Calculated properties

We ran DFT-r2SCAN on an O vacancy holding one H (charge 0; as H on metal; the missing O was bonded to 3 In; nearest metals In at 2.1 Å, In at 2.2 Å, In at 2.8 Å, In at 2.9 Å and In at 3.5 Å) in amorphous indium zinc oxide with an atomic In:Zn ratio of 2:1 (remark: not checked against measurements; a learned potential made the glass; the structure isn't a minimum in HSE06; this form is never the stable one in HSE06) and found that its rms width of the whole ESR spectrum from In, Ga and H hyperfine coupling is 254.7 mT, its standard deviation of the full EPR spectrum due to In, Ga and H hyperfine splittings excluding the largest-contributing nucleus is 171.6 mT and its normalized participation ratio of the spin density (~170-atom cell) is 0.055.
We ran HSE06 on r2SCAN geometries on an O vacancy holding one H (charge 0; as H on metal; the missing O was bonded to 1 Ga and 3 Zn; nearest metals Ga at 2.0 Å, Zn at 2.0 Å, Zn at 2.3 Å, Zn at 2.4 Å and Ga at 3.6 Å) in amorphous gallium zinc oxide with an atomic Ga:Zn ratio of 1:2 (remark: not checked against measurements; a learned potential made the glass; this form is never the stable one in HSE06) and found that its rms width of the whole ESR spectrum from In, Ga and H hyperfine coupling is 1.8 mT, its standard deviation of the full EPR spectrum due to In, Ga and H hyperfine splittings excluding the largest-contributing nucleus is 1.2 mT and its normalized participation ratio of the spin density (~160-atom cell) is 0.037.
We ran LAK on r2SCAN geometries on an O vacancy (charge +1; the missing O was bonded to 3 Ga; nearest metals Ga at 2.1 Å, Ga at 2.5 Å, Ga at 2.6 Å, Zn at 2.7 Å and Ga at 3.5 Å) in amorphous In-Ga-Zn oxide (In:Ga:Zn = 1:3:2) (remark: not checked against measurements; a learned potential made the glass; this form is never the stable one in HSE06) and found that its rms width of the whole ESR spectrum from In, Ga and H hyperfine coupling is 82.2 mT, its standard deviation of the full EPR spectrum due to In, Ga and H hyperfine splittings excluding the largest-contributing nucleus is 19.3 mT and its normalized participation ratio of the spin density (~170-atom cell) is 0.043.
When an O vacancy with one H 3.0 Å away (charge 0; as H on metal; the missing O was bonded to 2 In, 1 Ga and 1 Zn; the metals nearest to the vacant site are In at 2.0 Å, In at 2.1 Å, In at 2.5 Å, Zn at 2.6 Å and Ga at 3.2 Å) in amorphous indium gallium zinc oxide with an atomic ratio of In:Ga:Zn = 3:1:1 is calculated with HSE06 on r2SCAN geometries (remark: not checked against measurements; a learned potential made the glass; this form is never the stable one in HSE06), the rms width of the whole ESR spectrum from In, Ga and H hyperfine coupling is 295.2 mT, the standard deviation of the full EPR spectrum due to In, Ga and H hyperfine splittings excluding the largest-contributing nucleus is 144.4 mT and the normalized participation ratio of the spin density (~170-atom cell) is 0.047.